Simulation summary

DFT (PBE) predicts that intermetallic Mg2Pd [Pnma] has a total magnetic moment per atom of 0.00 Bohr magnetons per atom. r2SCAN+rVV10 gives Cs2LiYH6 [Fm-3m] a total magnetic moment per atom of 0.00 Bohr magnetons per atom. r2SCAN+rVV10 gives InGe2Se2Br3 [R3m] a total magnetic moment per atom of 0.00 Bohr magnetons per atom. r2SCAN+rVV10 gives potassium sodium copper oxide (KNa2CuO2) [I4mm] a total magnetic moment per atom of 0.00 Bohr magnetons per atom. r2SCAN+rVV10 gives Y2AsPo5 [Amm2] a total magnetic moment per atom of 0.00 Bohr magnetons per atom. DFT (PBEsol) predicts that zinc gallium zirconium nitride (ZnGa2ZrN4) [R3m] has a total magnetic moment per atom of 0.00 Bohr magnetons per atom. DFT (r2SCAN) gives SnSbSeF3 [P1] a total magnetic moment per atom of 0.00 Bohr magnetons per atom. r2SCAN+rVV10 gives YTeI [Pmmn] a total magnetic moment per atom of 0.00 Bohr magnetons per atom. DFT (r2SCAN) predicts that LiHg2Cd [Cmcm] has a total magnetic moment per atom of 0.00 Bohr magnetons per atom. r2SCAN+rVV10 gives iodine oxytrifluoride [P2_12_12_1] a total magnetic moment per atom of 0.00 Bohr magnetons per atom. DFT (r2SCAN) predicts that Cs2MgSiO4 [I-4] has a total magnetic moment per atom of 0.00 Bohr magnetons per atom. DFT (r2SCAN) predicts that Li2TaNbO6 [R3] has a total magnetic moment per atom of 0.00 Bohr magnetons per atom. r2SCANh gives barium copper arsenide (BaCuAs) [P6_3/mmc] a total magnetic moment per atom of 0.00 Bohr magnetons per atom. r2SCAN+rVV10 predicts that praseodymium bismuth nitride (Pr2BiN) [P4/nmm] (remark: 4f moments left out) has a total magnetic moment per atom of 0.00 Bohr magnetons per atom. hybrid DFT (HSE06) gives RbTlSb2Te4 [R-3m] a total magnetic moment per atom of 0.00 Bohr magnetons per atom. DFT (r2SCAN) gives LaScZn2 [P4/mmm] a total magnetic moment per atom of 0.13 Bohr magnetons per atom.